{"compound": "bare Ti(0001)", "system": "surface Ti atom (bonded to H and 9 Ti, and to S of the adsorbate; 0.1 Å below the adsorbate-free surface's top heavy atom) beside reacted EtSH (split into C2H5S (on Ti) and H (on Ti)), coverage 0.84 per nm²", "method": "r2SCAN ΔSCF on r2SCAN+rVV10 geometries", "remark": "its lab check passed, but had no case like this; other products may be lower", "core-level Ti 2p3/2 binding energy (from the Fermi level, calibrated to one measured line) [eV]": 453.55, "core-level Ti 2p3/2 binding-energy shift (relative to the substrate's own line) [eV]": -0.17, "initial-state part of the Ti 2p3/2 shift (relative to the substrate's own line) [eV]": -0.15, "final-state (screening) part of the Ti 2p3/2 shift (relative to the substrate's own line) [eV]": -0.02}
{"compound": "indium gallium oxide (amorphous, 1 In per 2 Ga)", "system": "In atom (neighbours O at 2.19, 2.21, 2.22, 2.24, 2.26 and 2.45 Å; nearest metal Ga at 3.10 Å; 7.64 Å from the defect) at an O vacancy holding one H (charge 0; as H on metal; the missing O was bonded to 4 In; nearest metals In at 2.0 Å, In at 2.3 Å, In at 2.4 Å, Ga at 3.4 Å and Ga at 3.6 Å)", "method": "HSE06 on r2SCAN geometries", "remark": "not checked against measurements; a learned potential made the glass; it may ionize in a larger cell; this method's Ga and In couplings were 30 to 70% too small in two measured radicals; the isotropic part lacks core polarization; this form is never the stable one in HSE06", "isotropic ¹¹⁵In hyperfine coupling [MHz]": 235, "principal ¹¹⁵In hyperfine value (smallest in size) [MHz]": 234, "principal ¹¹⁵In hyperfine value (middle in size) [MHz]": 235, "principal ¹¹⁵In hyperfine value (largest in size) [MHz]": 236}